Computed values

1. Ir2N (space group Fm-3m): DFT-r2SCAN E_f 1.50 eV per atom
2. Au3Ag4In5 (space group P3m1): optB88-vdW (remark: doubtful: it includes the strain energy of another functional's geometry) E_f 0.07 eV per atom
3. LiGd2ZnIn2 (space group P-6m2): DFT-PBE E_f -0.39 eV per atom
4. AsSbSeTe2, nanosheet: DFT-PBEsol E_f -0.09 eV per atom
5. SrPbNb2O6 (space group I-42m): DFT-r2SCAN E_f -2.69 eV per atom
6. Pb4SnS3Te2 (space group I4mm): PET-OMat-S (machine-learned potential) E_f -0.44 eV per atom
7. Cs6CuZnCl10 (space group I-42m): PET-OMat-S (machine-learned potential) E_f -1.80 eV per atom
8. PbBiGaTe4 (space group I-4m2): PET-MAD-S 1.6 (machine-learned potential) E_f -0.15 eV per atom
9. WSeTe, nanosheet: PW91 E_f -0.30 eV per atom
10. BiTiO3 (space group R3m): DFT-r2SCAN E_f -2.18 eV per atom
11. ScCu2InO4 (space group P2/m): SevenNet-0 (machine-learned potential) E_f -1.79 eV per atom
12. GaAlSe3 (space group Cm): WC (remark: doubtful: it includes the strain energy of another functional's geometry) E_f -0.63 eV per atom
13. NbSiAs (space group P4/nmm): DFT-PBE E_f -0.61 eV per atom
14. YTi3N4 (space group Pm-3m): rSCAN (remark: doubtful: it includes the strain energy of another functional's geometry) E_f -1.74 eV per atom
15. ordered PbZr0.5Ti0.5O3 (space group Pmm2): DFT-PBE E_f -2.38 eV per atom
16. CuGaF4 (space group Cmmm): DFT-PBE E_f -2.04 eV per atom
17. Li2S (space group Pn-3m): PET-OMAD-S (machine-learned potential) E_f -0.99 eV per atom [experiment: Li2S (Fm-3m): formation enthalpy -1.525 eV/atom (298.15 K)]
18. YTaC2 (space group R-3m): DFT (LDA) E_f -0.59 eV per atom
19. Ba2CaCr2O7 (space group Cmcm): PBE+U E_f -2.64 eV per atom
20. ordered Sn1.5Ge1.5Pb2 (space group Imm2): PET-OMat-S (machine-learned potential) E_f 0.19 eV per atom
21. Pt3PdGeSi3 (space group Pm): optB88-vdW E_f -0.53 eV per atom
22. NbSnSSe3 (space group P3m1): SevenNet-l3i5 (machine-learned potential) (remark: doubtful: it includes the strain energy of another functional's geometry) E_f -0.45 eV per atom
23. ordered Hf0.4Zr0.6S2 (space group C2/m): SevenNet-l3i5 (machine-learned potential) E_f -1.33 eV per atom
24. FePTe3 (space group R-3): rev-vdW-DF2 E_f -0.04 eV per atom
25. PtNiSi2 (space group Pm): WC (remark: doubtful: it includes the strain energy of another functional's geometry) E_f -0.64 eV per atom
26. Bi4Ti3O12 (space group C2/m): DFT-r2SCAN (remark: doubtful: it includes the strain energy of another functional's geometry) E_f -2.29 eV per atom
27. Pb3C2Ge (space group C222_1): DFT-PBE E_f 1.12 eV per atom
28. MgGePAs (space group R3m): PET-OMAD-S (machine-learned potential) E_f -0.08 eV per atom
29. SnGeSi12 (space group R3m): DFT-PBEsol E_f 0.05 eV per atom
30. MoReS4 (space group P-6m2): SCAN (remark: doubtful: it includes the strain energy of another functional's geometry) E_f -0.62 eV per atom
31. ordered ReSSe0.25Te0.75 (space group Pm): PBE+D3(BJ) E_f -0.22 eV per atom
32. La2CuS4 (space group I4/mmm): PBE+D3(BJ) E_f -1.70 eV per atom